Simulation summary

According to rev-vdW-DF2//r²SCAN+rVV10, the etch step (*O)2SiF2 + CH3F(g) → (*O)SiF3 + *OCH3 (CH3F breaking the Si-O back bond; once the site has reacted with 1 HF) on α-cristobalite SiO2(101) with 4.9 single silanols per nm² (1.63 nm² cell) (remark: not checked against measurements) has a reactant adsorption energy (negative if bound) of -0.43 eV and an energy change on forming the product from the separated reactants of -0.25 eV. At the rev-vdW-DF2//r²SCAN+rVV10 level, the reaction Ga(CH3)3(g) + H* → Ga(CH3)2* + CH4(g) (exchange with a surface group; the two bonds swap partners) at a surface Si atom on H-terminated Si(001)-(2×1) (cell area 2.36 nm²) (remark: not checked against measurements) shows a reactant adsorption energy (negative if bound) of -0.44 eV, a final-state energy with the by-product desorbed, referenced to the isolated reactants of -0.95 eV, a relative energy of the adsorbed product state before desorption (separated reactants = 0) of -1.09 eV and an energy cost of releasing the product molecule from the surface into the gas phase of 0.14 eV. According to rev-vdW-DF2//r²SCAN+rVV10, the etch step (*Ge)(*GeH)(*Si)SiH + HCl(g) → (*Ge)(*GeH)(*Si)SiCl + H2(g) (HCl replacing H) on Si$_{0.5}$Ge$_{0.5}$(100)(2×1) with one H per dimer atom (one Si at the site coordinated before the step to H at 1.49 Å, Si at 2.36 Å and Ge at 2.40 and 2.45 Å, 1.22 nm² simulation cell) (remark: not checked against measurements; one random arrangement of the alloy) has an adsorption energy before reaction (negative if bound) of -0.16 eV, an energy change of reaction, separated reactants to products after desorption of -0.86 eV, a reaction energy with products still adsorbed, relative to the separated reactants of -0.90 eV and a reaction energy of the product desorption step of 0.04 eV.